Calculated properties

optB88-vdW run on InAuNiSn in P3m1 finished: electronic density of states near the Fermi level (within about 0.2 eV) = 0.549 states/eV per atom, average band velocity magnitude at EF = 7.158 10⁵ m/s
HSE03 run on HfSn₃Zr₄N₂ in Fmmm finished: computed bandgap energy = 0.00 eV
r2SCAN run on ordered Ga₀.₅In₀.₅As in R3̄m finished: electronic density of states near the Fermi level (within about 0.2 eV) = 0.529 states/eV per atom, average band velocity magnitude at EF = 7.715 10⁵ m/s, Drude plasma energy ħω_p averaged over directions = 7.317 eV, Drude plasma frequency for light polarized in the basal plane = 7.320 eV, c-axis unscreened plasma energy = 7.310 eV, ⟨ρλ⟩ (orientational average) = 8.683 10⁻¹⁶ Ω m²
r2SCAN run on ordered Mg₀.₂₅Zn₀.₇₅Se₀.₂₅S₀.₂₅Te₀.₅ in Pm finished: enthalpy of formation = -0.83 eV atom⁻¹
HSEsol run on Cd7Se5Te2 in R3m finished: computed minimum vertical band gap = 0.789 eV
PBEsol run on In4GaAs5 in Imm2 finished: B0 = 58 GPa
r2SCAN run on Sr₄Li₃AgAs₄ in Imm2 finished: static dielectric constant = 20.3
PBEsol run on LaCuSnS₃ in P2₁/m, +1% biaxial strain parallel to (001) finished: lowest optical-branch frequency at the BZ center (negative for an imaginary mode) = 45.20 cm⁻¹, average high-frequency dielectric constant = 9.337, isotropically averaged refractive index n(λ → ∞) = 3.056
r2SCAN run on Ga3AlN3Sb in R3m finished: electronic density of states near the Fermi level (within about 0.2 eV) = 0.243 states/eV per atom
PBEsol run on HgPb2ZnTe4 in C2/m, on the lattice of HgSn2ZnTe4 finished: lowest optical-branch frequency at the BZ center (negative for an imaginary mode) = 39.69 cm⁻¹
r2SCAN run on cubic diamond (carbon) finished: average lattice thermal conductivity at 300 K = 2362 W m⁻¹ K⁻¹, direction-averaged lattice contribution to the thermal conductivity at 300 K with every element isotopically pure = 3384 W m⁻¹ K⁻¹ [experiment: thermal conductivity 2000 W/(m K) (diamond)]
PET-MAD-S 1.6 (machine-learned potential) run on CaF2 in Pnnm finished: energy relative to the fluorite phase = 87.19 meV per atom
PET-OMat-S (machine-learned potential) run on InAl₂P₂N in I4̄m2 finished: enthalpy of formation = -0.48 eV atom⁻¹
r²SCAN+D4 run on gallium nitride in R3m, +1.6% biaxial strain parallel to (0001) finished: computed minimum vertical band gap = 2.063 eV [experiment: unstrained GaN (P63mc): band gap 3.44 eV (direct)]
LDA run on PWO in I4₁/a, cell parameters taken from CaWO₄ finished: computed bandgap energy = 2.60 eV [experiment: unstrained PbWO4 (scheelite, I41/a): band gap 3.9 eV]
PET-OMat-S+D3(BJ) (machine-learned potential) run on NaSnAs in P3m1 finished: lowest optical-branch frequency at the BZ center (negative for an imaginary mode) = 123.2 cm⁻¹
r²SCAN+SOC run on hexagonal Pd₂Ge, +2% biaxial strain parallel to (0001) finished: electronic density of states near the Fermi level (within about 0.2 eV) = 0.235 states/eV per atom, strain-induced change in total energy = 4.792 meV per atom, mean biaxial stress (tension positive) = 1.933 GPa
r²SCAN+D3(BJ) run on NaBiSeTe in R3m finished: enthalpy of formation = -0.75 eV atom⁻¹
QSGW run on K2LiAlH6 in Fm-3m, at 1.5 GPa finished: computed bandgap energy = 5.82 eV
LDA run on ordered Sn₀.₅Si₀.₅SSe in C2 finished: enthalpy of formation = -0.45 eV atom⁻¹
PBEsol+DMFT run on Fe8Ga in I4/mmm finished: maximum dynamically screened moment of a d shell in the paramagnetic state = 2.052 μB, largest equal-time local magnetic moment of any d shell = 2.488 μB
PBEsol run on V₂Te in I4/mmm (remark: doubtful: two programs disagree under PBEsol) finished: c-axis unscreened plasma energy = 4.304 eV, ρ0 × λ (∥ c) = 11.22 10⁻¹⁶ Ω m²
TM run on Sn5Si2C in P3m1 finished: volume per atom = 25.4 Å³/atom
DD-RSH-CAM run on K₂PbGeBr₆ in R3, P = 1.5 GPa finished: computed bandgap energy = 2.93 eV